Calculations on orthorhombic ordered Ba0.8Sr0.2S (space group Immm) with r²SCAN+rVV10 yield a rms displacement along one axis at 298 K (Ba) of 0.096 Å, a rms displacement along one axis at 298 K (Sr) of 0.101 Å and a rms displacement along one axis at 298 K (S) of 0.102 Å.
Calculations on orthorhombic K2SiAs2 (space group Ibam) with r²SCAN+rVV10 yield a rms displacement along one axis at 298 K (K) of 0.155 Å, a rms displacement along one axis at 298 K (Si) of 0.110 Å and a rms displacement along one axis at 298 K (As) of 0.127 Å.
With r2SCAN, we obtain for tetragonal PtNi3 (space group I4/mmm) a rms displacement along one axis at 298 K (Ni) of 0.070 Å and a rms displacement along one axis at 298 K (Pt) of 0.062 Å.
With r2SCAN, we obtain for cubic AlRhRuTi (space group F-43m) a rms displacement along one axis at 298 K (Ti) of 0.057 Å, a rms displacement along one axis at 298 K (Ru) of 0.052 Å, a rms displacement along one axis at 298 K (Rh) of 0.053 Å and a rms displacement along one axis at 298 K (Al) of 0.064 Å.
Calculations on distorted antiperovskite Ca3AsN with r2SCAN yield a rms displacement along one axis at 298 K (Ca) of 0.108 Å, a rms displacement along one axis at 298 K (As) of 0.102 Å and a rms displacement along one axis at 298 K (N) of 0.079 Å.
Calculations on orthorhombic Cr2F7 (space group Imma) with r²SCAN+U yield a rms displacement along one axis at 298 K (Cr) of 0.095 Å and a rms displacement along one axis at 298 K (F) of 0.135 Å.
With r2SCAN, we obtain for Nb10Ga6C (space group P-31m) a rms displacement along one axis at 298 K (Nb) of 0.063 Å, a rms displacement along one axis at 298 K (Ga) of 0.070 Å and a rms displacement along one axis at 298 K (C) of 0.070 Å.
Calculations on trigonal Gd2GeCl2 (space group P-3m1) with r²SCAN+rVV10 yield a rms displacement along one axis at 298 K (Gd) of 0.090 Å, a rms displacement along one axis at 298 K (Ge) of 0.086 Å and a rms displacement along one axis at 298 K (Cl) of 0.111 Å.
Calculations on rhombohedral HfCr3GaSe8 (space group R3m) with r2SCAN yield a rms displacement along one axis at 298 K (Ga) of 0.089 Å, a rms displacement along one axis at 298 K (Cr) of 0.086 Å, a rms displacement along one axis at 298 K (Hf) of 0.094 Å and a rms displacement along one axis at 298 K (Se) of 0.089 Å.
Calculations on monoclinic CoCaGe2O6 (space group C2/c) with r²SCAN+U yield a rms displacement along one axis at 298 K (Ca) of 0.085 Å, a rms displacement along one axis at 298 K (Co) of 0.074 Å, a rms displacement along one axis at 298 K (Ge) of 0.068 Å and a rms displacement along one axis at 298 K (O) of 0.086 Å.
Calculations on cubic Bi13O20 (space group I23) with r2SCAN yield a rms displacement along one axis at 298 K (Bi) of 0.099 Å and a rms displacement along one axis at 298 K (O) of 0.120 Å.
With r²SCAN+rVV10, we obtain for PtSe2 (space group R-3m) a rms displacement along one axis at 298 K (Pt) of 0.093 Å and a rms displacement along one axis at 298 K (Se) of 0.102 Å.
With r2SCAN, we obtain for tetragonal CaSe2 (space group I4/mcm) a rms displacement along one axis at 298 K (Ca) of 0.105 Å and a rms displacement along one axis at 298 K (Se) of 0.101 Å.
With r²SCAN+U, we obtain for Mg4W2O9 (space group C2/c) a rms displacement along one axis at 298 K (Mg) of 0.074 Å, a rms displacement along one axis at 298 K (W) of 0.057 Å and a rms displacement along one axis at 298 K (O) of 0.075 Å.
With r2SCAN, we obtain for tetragonal NaS2 (disodium tetrasulfide) (space group I-42d) a rms displacement along one axis at 298 K (Na) of 0.184 Å and a rms displacement along one axis at 298 K (S) of 0.154 Å.
Calculations on orthorhombic La2S3 (lanthanum(III) sulfide) (space group Pnma) with r²SCAN+rVV10 yield a rms displacement along one axis at 298 K (La) of 0.081 Å and a rms displacement along one axis at 298 K (S) of 0.089 Å.